Calculated properties

Task: estimate the ωB97X-D3(BJ) result for gaseous GeHEt3⁺ (doublet, cation of: triethylgermane).
Answer: θ_max(C–Ge–H) 116 degrees